Calculated properties

PBEsol+DMFT gives η-carbide-type Ti4Cu2O a largest persistent d-electron local moment in the paramagnet of 0.438 Bohr magnetons and a maximum short-time (τ = 0) d-shell moment of 1.688 Bohr magnetons.

HSE06 hybrid DFT predicts that Zr4SeS3 (I4mm, No. 107) has an electronic DOS in a window of about ±0.4 eV centered on the Fermi energy of 0.431 states/eV per atom.

r2SCAN meta-GGA predicts that yttrium on the palladium site (Y_Pd) in L12 FePd3 (1-in-24 replacement) has a lattice constant a of 3.893 Å, an average distance from the dopant site to its 12 nearest neighbors of 2.837 Å and a volume change per atom of 2.495 %.

HSE06 hybrid DFT predicts that a neutral gold monovacancy (V_Au) (site 2 of 2) in Sr2Au6AgZn (C2/m, No. 12) (supercell of 30 atoms) has an electronic DOS in a window of about ±0.4 eV centered on the Fermi energy of 0.319 states/eV per atom.